First-principles data

Compound & Symmetry & Case & experimental value & Functional & Remark & Result \\
\hline
K₄Pt₂Te₃Se & Cm & - & - & r2SCANh & - & calculated Eg^dir 1.998 eV \\
Sb4TeSe3Cl4 & P3m1 & -2.4% biaxial strain in the (0001) plane & - & r2SCAN+D3(BJ) & - & calculated Eg^dir 1.316 eV \\
MgAu₂F₁₂ & P4̄m2 & - & - & HSE06+D3 & - & calculated Eg^dir 3.624 eV \\
WMoS₃Se & - & sheet, uniaxial strain of -1% in the sheet plane, transverse to the shortest primitive vector & - & GW (G₀W₀@r2SCAN) & - & calculated Eg^dir 2.656 eV \\
W₂MoSe₆ & P6̄m2 & ε_biax = +1.5% in the (0001) plane, all other strains zero & - & HSE06+D3 & - & calculated Eg^dir 1.591 eV; hole effective mass mh* harmonically averaged over directions 0.816 mₑ; energy relative to the unstrained structure 6.639 meV/atom; mean in-plane stress σ∥ (positive = tensile) 3.435 GPa \\
GeC & P6₃/mmc & -1.2% [0001] uniaxial strain & - & evGW0@r2SCAN & - & calculated Eg^dir 0.932 eV \\
Xe & Im3̄m & - & Xe (solid, Fm-3m): band gap = 9.33 eV & evGW@r2SCAN & - & calculated Eg^dir 10.64 eV \\
PbCdSe₂ & P3m1 & under 8 GPa pressure & - & optB88-vdW & - & calculated Eg^dir 0.996 eV \\
Zn₂Ti₂SnO₈ & C2/m & - & - & r2SCAN+rVV10 & - & calculated Eg^dir 2.928 eV \\
Lu2S3 & Pnma & on the lattice of Sb2S3 & - & HSE06+D3(BJ) & - & calculated Eg^dir 2.578 eV; median optical transition energy E_med 6.035 eV \\
Li4H16As3PC4O12 & P1 & - & - & rVV10 & doubtful: the cell isn't fully relaxed & calculated Eg^dir 4.315 eV \\
YInN₂ & C2/m & - & - & GGA-PBEsol & - & calculated Eg^dir 1.426 eV \\
BiSb3S3Te3 & Pm & - & - & GW (G₀W₀@r2SCAN) & - & calculated Eg^dir 0.571 eV \\
P2-type NaCoO₂ & - & - & - & LDA & - & calculated Eg^dir 0.774 eV \\
CCl3F3Si & C2/m & - & - & HSE06+D3 & - & calculated Eg^dir 7.924 eV; hole effective mass mh* harmonically averaged over directions 2.919 mₑ \\
Cu₃P & Pm3̄m & - & - & HSE & - & calculated Eg^dir 1.442 eV \\